Hf_Al in alpha-aluminum(III) oxide (charge 0, spin 1/2, about C3 symmetry, nucleus: O with 3 Al at 1.83 to 1.96 Å and 1 Hf at 2.03 Å, 2.03 Å from the atom with the most spin, mean of 3 alike) was studied in r2SCAN on HSE06 geometries, where its ¹⁷O C_Q equals 2.56 MHz and its integrated spin magnetization in the atom's Voronoi volume equals 0.044 electrons.
Within r2SCAN on HSE06 geometries, Mg_Hf in baddeleyite-type hafnium(IV) oxide (charge -1, spin 1/2, about C1 symmetry, nucleus: O with 2 Hf at 1.98 to 2.06 Å and 1 Mg at 2.02 Å, 2.78 Å from the atom with the most spin) (remark: this charge is never the stable one) is found to have a ¹⁷O C_Q of 1.00 MHz and an integrated spin magnetization in the atom's Voronoi volume of 0.037 electrons.
Within r2SCAN on HSE06 geometries, Sn on Zr's site in monoclinic ZrO2 (P21/c) (charge +1, spin 1/2, about C1 symmetry, nucleus: O with 1 Sn at 2.03 Å and 2 Zr at 2.06 to 2.17 Å, 2.75 Å from the atom with the most spin) is found to have a ¹⁷O C_Q of -2.73 MHz and an integrated spin magnetization in the atom's Voronoi volume of 0.034 electrons.
Within r2SCAN on HSE06 geometries, a nearest-neighbor B_Si–As_Si pair in quartz (silicon(IV) oxide) (P3₂21, #154) (charge -1, spin 1/2, about C1 symmetry, nucleus: O with 1 B at 1.49 Å and 1 As at 1.77 Å, 1.77 Å from the atom with the most spin) (remark: this charge is never the stable one) is found to have a ¹⁷O C_Q of -7.29 MHz and an integrated spin magnetization in the atom's Voronoi volume of 0.278 electrons.
Fe_Ga in indium gallium zinc oxide (P2/m, #10) (Ga and Zn ordered in rows, charge 0, spin 5/2, about Cs symmetry, nucleus: O with 1 Fe at 1.97 Å and 3 In at 2.20 to 2.23 Å, 1.97 Å from the atom with the most spin) was studied in r2SCAN on HSE06 geometries, where its ¹⁷O C_Q equals -0.49 MHz and its integrated spin magnetization in the atom's Voronoi volume equals 0.139 electrons.
Ru on Zn's site in wurtzite ZnO (P63mc) (charge +3, spin 1/2, about Cs symmetry, nucleus: O with 3 Zn at 1.96 to 1.99 Å and 1 Ru at 2.08 Å, 2.08 Å from the atom with the most spin) was studied in r2SCAN on HSE06 geometries, where its ¹⁷O C_Q equals -1.93 MHz and its integrated spin magnetization in the atom's Voronoi volume equals 0.007 electrons.
A nearest-neighbor Hᵢ–v_Sr pair in antiferrodistortive strontium titanium trioxide (charge 0, spin 1/2, about C1 symmetry, nucleus: O with 2 Ti at 1.90 to 2.06 Å and 2 Sr at 2.56 to 2.72 Å, 2.66 Å from the atom with the most spin) was studied in r2SCAN on HSE06 geometries (remark: this charge is never the stable one; some of the distortion may be the host's own), where its ¹⁷O C_Q equals -1.78 MHz and its integrated spin magnetization in the atom's Voronoi volume equals 0.083 electrons.
Cu_Ga in β-gallium sesquioxide (charge 0, spin 1, on the Ga site with 6 O at a mean 2.00 Å, about Cs symmetry, nucleus: O with 2 Ga at 1.84 to 1.94 Å and 1 Cu at 1.97 Å, 1.97 Å from the atom with the most spin, mean of 2 alike) was studied in r2SCAN on HSE06 geometries, where its ¹⁷O C_Q equals 5.99 MHz and its integrated spin magnetization in the atom's Voronoi volume equals 0.176 electrons.